Calculated properties

ruthenium aluminide (#221), free-standing (110) slab, 0.63 nm thick,, 3 atomic planes, ordered array of 7.9 Cl adatoms per nm² on the upper surface by r2SCAN (remark: magnetic here, unlike the bulk, perhaps spuriously) => relaxed interlayer distance between layers 1 and 2 from the top 2.033 angstrom, relaxed interlayer distance between layers 2 and 3 from the top 2.104 angstrom
elementary step SiH2Cl2* + * → SiH2Cl* + Cl* on Rh(211) by RPBE//rev-vdW-DF2 (remark: it probably has a faster way to split; the saddle is mainly another motion than the bond's breaking; further bonds break past the saddle; the reactant is unbound in this method, so this means little) => barrier height from the adsorbed reactant to the transition state 0.07 eV
H-terminated Si(001)-(2×1), reaction SnCl4(g) + H* → SnCl3* + HCl(g) (exchange with a surface group; the two bonds swap partners) at a surface Ge atom next to Ge, surface supercell of 2.36 nm² by RPBE//r2SCAN+rVV10 (remark: not checked against measurements) => ΔE_ads before reaction (negative if bound) 0.38 eV
gas-phase reaction Sn(Me-amd)2 → Sn(Me-amd) + Me-amd, Me-amd: N,N'-dimethylacetamidinato by PBE0-D3(BJ) (remark: not checked against measurements) => reaction enthalpy for bond cleavage at 298 K 287.1 kJ/mol, entropy change of the reaction at 298 K and 1 bar 188 J/(mol K)
Pca2_1 ZrO2 (100) slab in vacuum (6 cation layers), c-axis polarization, substitution of 2 F for one O on both sides of the slab (2 per side, cell area 26 Å²) by r2SCAN+rVV10 (remark: the same calculation in HSE06 missed its lab check; the k-mesh can miss a band edge) => ionization energy from the bulk VBM averaged over both surfaces 9.37 eV
elementary step MoOI2* + * → MoOI* + I* on Mo(111) by harmonic transition-state theory on r2SCAN+rVV10//rev-vdW-DF2 (remark: the same calculation in rev-vdW-DF2 missed its lab check on barriers; a bond is so stretched that an adsorbate may be little more than its pieces) => log10 of the forward rate constant in s⁻¹ at 200 °C 10.3, log10 of the forward rate constant in s⁻¹ at 300 °C 10.7, log10 of the forward rate constant in s⁻¹ at 400 °C 11.0
copper (#225), Ti_Cu-B_i pair, cell with 108 lattice sites, defect–defect distance 2.14 Å, 4 bridging host atoms, B 5-fold coordinated to Cu by r2SCAN (remark: not checked against measurements; the lone B has another site of nearly the same energy) => pair binding energy (positive when binding is favorable) 0.123 eV
methylated amorphous SiO2 as a model for SiOCH, with 2.8 Si–CH3 nm⁻² and 1.4 OH nm⁻², reaction tBuCOOH → C5H10O2(CH3)* (in which the surface's Si-C bond parts, with what it took from the surface in brackets; tBuCOOH = pivalic acid), surface cell area 1.45 nm², p = 10 Pa by transition-state theory on r2SCAN+rVV10 (remark: this method missed its lab check on sticking probabilities; one patch of a glass that a learned potential made; the slab may have a lower form; with estimated vibrations) => log10(A / s⁻¹) for the reaction from the adsorbed state at 250 °C 12.1, decadic logarithm of the rate coefficient in s⁻¹ for reaction out of the adsorbed state at 250 °C -18.9
pseudomorphic In0.5Ga0.5As/InP(001), mean line of the regular In atoms inside the InP in a stack by r2SCAN ΔSCF on HSE06 geometries (remark: one small model of the interface; the alloy is an ordered stand-in; includes this model's interface dipole) => indium 3d binding energy minus its average over the interior of the In0.5Ga0.5As 0.15 eV
reaction SiCl2OC(CH3)(CHC(CH3)(O))* → SiClOC(CH3)(CHC(CH3)(O))* + Cl* on Ni/Si-terminated NiSi(010) (axes b < a < c) by optB88-vdW//rev-vdW-DF2 (remark: not checked against measurements) => surface reaction energy ΔE, each adsorbate in its own cell -0.66 eV
isolated neutral Ga–Pt diatomic system, lowest state found, impact parameter b = 0, vs. Ecm by scalar-relativistic LDA (remark: not checked against measurements; lacks spin-orbit coupling, which matters here) => turning-point distance for a collision energy of 1 eV 1.698 angstrom, turning-point distance for a collision energy of 3 eV 1.649 angstrom, turning-point distance for a collision energy of 10 eV 1.532 angstrom, turning-point distance for a collision energy of 30 eV 1.360 angstrom, turning-point distance for a collision energy of 100 eV 1.125 angstrom
amorphous InGaZnO4 with 6.9 OH per nm², F atom (bonded to Si; F-Si 1.63 Å; one of 2 alike) of intact adsorbed SiF4, coverage 0.86 per nm² by PBEsol ΔSCF on r2SCAN+rVV10 geometries (remark: its lab check passed, but had no case like this; one small patch, and a learned potential made the glass; the surface is metastable, as it has a lower form; a bond of the surface opens) => F 1s XPS binding energy referred to the vacuum level of the surface before adsorption and calibrated to a single measured peak 690.49 eV
hcp Co (P63/mmc), Nb on Co's site by RPBE => on-site magnetic moment of the solute -0.6 μ_B, defect-induced magnetic moment change ΔM -4.9 μ_B
bare Si(100) p(2×2) surface with tilted dimers, surface Si atom (bonded to 3 Si, and to Ta of the adsorbate; 0.2 Å below the adsorbate-free surface's top heavy atom) beside reacted Ta(NMe2)5 (split into C6H18N3Ta (on Si) and 2 × C2H6N (on Si)), θ = 0.85 nm⁻² by r2SCAN on r2SCAN+rVV10 geometries (remark: other products may be lower) => Si Bader charge (ground state) -0.23 e, Bader charge on Si in the core-hole state, including the charge of the hole -1.32 e
wurtzite gallium(III) nitride (#186), nearest-neighbor Si_Ga–N_i pair, charge 0, atom: N with 1 N at 1.44 Å, 1 Si at 1.66 Å and 1 Ga at 1.86 Å, part of the defect by PBEsol ΔSCF on r2SCAN geometries (remark: such values missed their lab check) => N 1s core-electron binding energy shift (ΔCEBE) relative to the pristine lattice -0.22 eV
holes self-trapped as a peroxide in the +2 charge state in amorphous indium gallium oxide (In:Ga atomic ratio 1:2), Fermi level at the conduction band minimum, against the perfect film by DD-PBE0 (remark: a learned potential made the glass; not checked against measurements, and a related check on crystals missed) => standard deviation over sites at the top of the valence band of the formation energy (charge +2) 0.40 eV